DFT results

Al1 Ga3 N2 P2 [Cmm2], (001) biaxial strain, ε = +2.4% by GGA-PBE -> average volume per atom 16.4 Å³ per atom
Bi5 Sb1 Se4 Te5 [Cm], (001) biaxial strain, ε = +1.2% by GFN1-xTB (tight binding) -> energy difference ΔE with respect to the unstrained lattice 1.540 meV atom⁻¹, mean in-plane stress σ∥ (positive = tensile) 0.727 GPa
2H-gallium phosphide, pressurized to 1.5 GPa by LDA -> enthalpy difference with respect to the P63/mmc structure -551.6 meV atom⁻¹
O2 S2 Ti1 Zr1 [Cmmm] by MACE-MPA-0 (machine-learned potential) (remark: without LO-TO splitting) -> highest optical phonon frequency at Γ 578 cm-1
Ba7 Ca1 O24 Pb8 [Pm-3m] by SevenNet-l3i5+D3(BJ) (machine-learned potential) -> average volume per atom 16.1 Å³ per atom
wurtzite aluminum arsenide, +3% (0001) biaxial strain, out-of-plane dimension fixed by GW (G0W0@PBE) -> theoretical Eg (direct) 1.994 eV [experiment: unstrained AlAs (zincblende, F-43m): smallest direct gap 3.14 eV (300 K, transmission)]
Li2BiNbSe6 [P4/m] by PET-OMat-S (machine-learned potential) -> E_f -0.41 eV/atom
O1 Ru1 S1 [Pmn2_1] by GGA-PBEsol (remark: doubtful) -> hole effective mass (harmonic mean over directions) 2.353 mₑ
Ag3 Au2 Cu3 [P4mm] by PW91 (remark: doubtful) -> average DOS within approximately ±0.2 eV of the Fermi level 0.241 states/eV per atom
Hf1 Mg2 O6 Sn1 [R3] by MACE-MPA-0 (machine-learned potential) -> K0 149 GPa
As1 Ga3 P2 [Cc] by GGA-PBEsol -> minimum first-shell distance around Ga 2.351 Å, longest center-to-vertex distance in the Ga coordination polyhedron 2.441 Å
Ge1 Pd2 Si1 [P2_1/m] by GGA-PBEsol -> average volume per atom 15.2 Å³ per atom
Al4 As3 P1 [P-43m] by GW (G0W0@PBE) -> theoretical Eg (direct) 1.912 eV
Au3 Co2 In3 [P3m1], +3% uniaxial deformation along [0001], cell otherwise fixed by rVV10 -> average DOS within approximately ±0.2 eV of the Fermi level 0.679 states/eV per atom, degree of spin polarisation around EF -29.55 %, largest local spin magnetic moment μ_spin 1.790 μ_B, uniaxial stress (tension positive) 1.940 GPa
Cs2FCl [R-3m] by GGA-PBE (remark: doubtful) -> hole effective mass (harmonic mean over directions) 2.843 mₑ
YIn3Ga2N6 [P3m1], on the lattice of YSc3Ga2N6 by GGA-PBE -> theoretical Eg (direct) 1.166 eV
ZnS2 [Pa-3] by WC -> average volume per atom 17.0 Å³ per atom
Al1 In1 N4 Y2 [P3m1] by PET-OMat-S (machine-learned potential) -> arithmetic mean of the Voigt and Reuss shear moduli 33.76 GPa, aggregate Young's modulus Y (VRH) 92.39 GPa, C11 166.7 GPa, C12 95.74 GPa, C13 91.63 GPa, C33 162.8 GPa
K1 Li1 Te1 [P4/nmm], (001) biaxial strain, ε = -2% by GGA-PBEsol -> energy difference ΔE with respect to the unstrained lattice 2.826 meV atom⁻¹, mean in-plane stress σ∥ (positive = tensile) -0.805 GPa
Al1 Ga1 P2 [Pmn2_1] by r2SCAN+D4 -> arithmetic mean of the Voigt and Reuss shear moduli 54.74 GPa, aggregate Young's modulus Y (VRH) 136.9 GPa, Hill-averaged Poisson ratio 0.250, estimated Vickers hardness (empirical correlation) 8.266 GPa, longitudinal acoustic velocity (polycrystalline average) 7.101 km s⁻¹
Pt1 S4 Zr1 [P2/m] by PBE+D3(BJ) -> average volume per atom 19.6 Å³ per atom
BAlN2 [Cm] by GGA-PBEsol -> avg. NN distance at the B site (4 neighbors) 1.651 Å
O9 Pb3 Sn1 Ti2 [Cm], uniaxial strain ε = -0.5% along [010] by LDA (remark: doubtful: the cell may not be fully relaxed) -> theoretical Eg 2.24 eV
tetragonal lead titanate, uniaxial strain ε = +1.6% along [110] by HSE06 -> theoretical Eg (direct) 3.315 eV